Calculated properties

a free-standing (100) film of 8 cation layers cut from polar orthorhombic (Pca21) ZrO2, polar axis c, with 2 H2O taken up on each face per 26 Å² cell; r2SCAN+rVV10 (remark: not checked against measurements; sensitive to the arrangement of H); size of the vacuum-level shift from one face to the other: 0.00 eV; ΔIP vs. bare film (bulk VBM reference, mean of both surfaces): -1.49 eV
unsupported (011) nanosheet comprising 8 cationic layers of m-HfO2 (P21/c), surface loading of 4 H2O for every 37 Å² of each face; r2SCAN+rVV10 (remark: not checked against measurements; some molecules are loosely bound and turn easily; sensitive to the arrangement of H); size of the vacuum-level shift from one face to the other: 0.01 eV; ΔIP vs. bare film (bulk VBM reference, mean of both surfaces): -1.13 eV
freestanding (001)-oriented tetragonal Hf0.5Zr0.5O2 (P42/nmc) thin film with a thickness of 6 cation layers, planes indexed in a 3.6 × 3.6 × 5.2 Å lattice, alternating hafnium and zirconium planes, NH replacing oxygen at 1 site(s) per 26 Å² on each face; HSE06 on r2SCAN+rVV10 geometries (remark: not checked against measurements; sensitive to the arrangement of H); size of the vacuum-level shift from one face to the other: 0.00 eV; ΔIP vs. bare film (bulk VBM reference, mean of both surfaces): -1.00 eV